Relaxed structures from a DFT study of the gas-phase protolysis Ta(CH3)3Cl2 + CH3SH → Ta(CH3S)(CH3)3Cl + HCl

They can include metastable forms and fragments. Learned potentials proposed many of the starting structures.

A free molecule (4 C, 1 Cl, 12 H, 1 S and 1 Ta atoms, singlet), relaxed in ωB97X-D3(BJ):
19
pbc="F F F"
Ta 0.378 -0.022 -0.557
C 2.148 1.213 -0.674
H 3.012 0.55 -0.853
H 2.047 1.866 -1.558
H 2.357 1.838 0.206
C -1.515 0.704 -1.252
H -1.318 1.582 -1.894
H -2.207 1.015 -0.455
H -2.001 -0.064 -1.879
C 0.483 -2.023 0.204
H 0.103 -2.143 1.23
H -0.062 -2.707 -0.469
H 1.546 -2.325 0.197
C -1.298 0.189 2.128
H -1.711 -0.513 1.387
H -1.09 -0.372 3.049
H -2.06 0.955 2.331
S 0.228 1.004 1.57
Cl 0.959 -0.747 -2.71

The reactants' complex (4 C, 2 Cl, 13 H, 1 S and 1 Ta atoms, singlet), relaxed in ωB97X-D3(BJ):
21
pbc="F F F"
Ta -0.152 -0.193 -0.795
C 1.968 -0.604 -1.061
H 2.663 0.248 -1.077
H 1.96 -1.039 -2.08
H 2.343 -1.376 -0.372
C -1.559 1.105 0.238
H -1.287 2.163 0.368
H -2.403 1.07 -0.481
H -1.919 0.69 1.19
C -1.249 -1.416 -2.19
H -1.361 -0.942 -3.177
H -0.738 -2.386 -2.316
H -2.252 -1.631 -1.783
Cl 0.118 1.538 -2.325
Cl -0.44 -1.938 0.755
C 0.357 0.906 2.839
H -0.408 1.692 2.824
H -0.123 -0.077 2.935
H 1.042 1.091 3.676
S 1.253 1.012 1.282
H 2.186 0.088 1.549
